Simulation summary

PdCuSn [I4/mmm], (001) surface, 20.3 Å film | optB86b-vdW | computed band gap: 0.0 eV
Mg2SeTe [R-3m], (11-20) slab, 8.0 Å film | DFT-r2SCAN | EA: 3.5 eV
VRhSb [F-43m], neutral vanadium vacancy defect, 24-atom cell, from the pure elements | DFT-PBEsol | formation enthalpy: -0.2 eV
In3AlGaP2As3 [Pm] | DFT-PBEsol (remark: doubtful: the gap is so narrow that the bands may be inverted) | harmonic average of the effective mass of holes over crystal directions: 0.070 m₀
Sc2Ag2SnS6 [C2/m], neutral Ag-on-Sc antisite, 33-atom cell, from the pure elements | DFT-HSE06 (remark: doubtful: it includes the strain energy of another functional's geometry) | formation enthalpy: 6.7 eV
Ti3Rh2In3 [P-62m], neutral Rh antisite on the Ti site, 24-atom cell | optPBE-vdW | mean density of states in a window of roughly ±0.4 eV centred on EF: 0.736 states/eV per atom
Cu2SnS2Se [Cmc21], (110) surface, 5.8 Å film | r2SCAN+SOC | computed direct gap Eg,dir: 0.851 eV
Hg2Mg3STe2Se2 [Pm] | DFT-r2SCAN | mean nearest-neighbour (NN) distance of selenium for a coordination number of 4: 2.628 Å | mean nearest-neighbour (NN) distance of tellurium for a coordination number of 4: 2.773 Å
TaNiGe [Pnma], (010) slab, 5.6 Å film | DFT-PBEsol | mean density of states in a window of roughly ±0.2 eV centred on EF: 0.763 states/eV per atom
ScHfAg [Pnma], (001) slab, 12.0 Å film | DFT-HSE06 | workfunction: 3.7 eV
ilmenite-type CaSnO3, (11-20) slab, 8.3 Å film | DFT-HSE06 | EA: 3.5 eV
PdTl2Br5Cl [I4mm] | mTASK (remark: doubtful) | harmonic average of the effective mass of holes over crystal directions: 1.338 m₀